DFT results

formula  space group  system  theory  result
BaCu2NbN3  P21/m  no spin  r2SCAN meta-GGA  density 6.64 g/cm^3; crystal binding energy relative to isolated atoms 4.98 eV per atom; electronic DOS g(EF) 0.037 per eV per atom
Dy2PdGeO6  P-1  -  r2SCAN meta-GGA  density 7.55 g/cm^3; energy relative to competing phases 52 meV atom⁻¹
LiAg3Se2  P-3m1  -  r2SCAN+D4  density 6.35 g/cm^3; energy relative to competing phases 87 meV atom⁻¹; electronic DOS g(EF) 0.01 per eV per atom
monoclinic Sc2Re  Pm  -  r2SCAN meta-GGA  density 7.25 g/cm^3; energy relative to competing phases 42 meV atom⁻¹; crystal binding energy relative to isolated atoms 5.35 eV per atom; electronic DOS g(EF) 0.71 per eV per atom